DFT results

compound, symmetry, system, functional, remark, result
AlMgPd2, "P4/mmm, #123", -, DFT-r2SCAN, -, ρ_calc 7.409 g/cm³; mean nearest-neighbour (NN) spacing 2.680 Å; average distance between Al and its 8 nearest neighbours 2.680 Å; average distance between Mg and its 8 nearest neighbours 2.680 Å
Ru3WNi2Cu2Al8, Fmmm, -, PET-OMat-S (machine-learned potential), -, formation energy per atom -0.43 eV per atom
Co4Al13, Pnnm, "Ga substituting for Al (site 8 of 15), 1 in 78", HISS, -, density of electronic states g(E) within roughly 0.4 eV on either side of the Fermi level 0.214 states/eV per atom
Cu6TaTi2(11-20) surface, "P6/mmm, #191", slab thickness = 10.9 Å, DFT (LDA), -, density of electronic states g(E) within roughly 0.2 eV on either side of the Fermi level 0.776 states/eV per atom
Rh7Al3, C2/m, "(110) surface, 7.8 Å film", AM05, doubtful: it includes the strain energy of another functional's geometry, E_surf 2.53 J/m^2
half-Heusler HfIrSb, -, "Y_Hf defect, site fraction 1/16", DFT-HSE06, -, calculated largest energy gap near the Fermi level 1.606 eV; calculated highest occupied to lowest unoccupied eigenvalue gap 0.000 eV
AsLaNiRhSn(100) surface, "P4/nmm, #129", slab thickness = 4.3 Å, DFT-PBEsol, -, work function φ 3.98 eV
Mg2Pd4Sn3, -, "(001) thin film, t_film ≈ 9 Å, surface ∥ parent {0001}_hex, Pb replacing the outermost Sn", optB88-vdW, -, density of electronic states g(E) within roughly 0.2 eV on either side of the Fermi level 0.398 states/eV per atom
Pb2TiSnO6, P4/mmm, -, DFT-PBEsol, -, electron effective mass 0.29 m_e
NbO4V(010) surface, "C2/c, #15", slab thickness = 10.0 Å, DFT-HSE06, -, calculated electronic band gap 2.32 eV
Li2BeSiTe4, I-4, "Mg substituting for Be, 1 in 4", PET-OMat-S (machine-learned potential), -, energy of substitution -0.84 eV
Al6CuTa, "P4/mmm, #123", "neutral Vac_Al defect (next to 8 Al and 4 Cu), 32 atoms per supercell, pure elements as reference", DFT-HSE06, doubtful: it includes the strain energy of another functional's geometry, formation enthalpy -0.29 eV